{"formula": "amorphous InGaZnO4 with a low mass density of 5.53 g cm⁻³", "case": "O atom (neighbours Zn at 1.91 Å (which has 4 O), Ga at 1.92 Å (5 O), Zn at 2.00 Å (4 O), Ga at 2.09 Å (4 O); 2.44 Å from the defect) at interstitial H (charge -1; as H on metal; nearest metals Ga at 1.6 Å, Zn at 2.0 Å, Ga at 2.6 Å, Zn at 3.1 Å and In at 3.2 Å)", "xc": "HSE06 ΔSCF on r2SCAN geometries", "remark": "not checked against measurements; a learned potential made the glass; usually not the lowest form at this charge; without the cell's charged background, about 0.2 eV higher per unit of positive charge", "ΔEB(O 1s) with respect to the pristine-film O average [eV]": -0.33}